Simulation summary

Calculations on v_S in HP2-silicon disulfide (site 4e at 0.41 0.14 0.58) with HSE yield an ε(2+/0) − Ev of 0.85 eV, an Ec − ε(2+/0) of 3.01 eV, an ε(0/-) − Ev of 3.52 eV, an Ec − ε(0/-) of 0.34 eV, an ε(-/2-) − Ev of 3.85 eV and an Ec − ε(-/2-) of 0.01 eV. Calculations on Sb_Te in barium tritelluride (P4̄2₁m) (site 2c at 0 0.5 0.12) with DD-RSH-CAM yield an ε(+/0) − Ev of 0.44 eV, an Ec − ε(+/0) of 1.04 eV, an ε(0/-) − Ev of 0.57 eV and an Ec − ε(0/-) of 0.90 eV.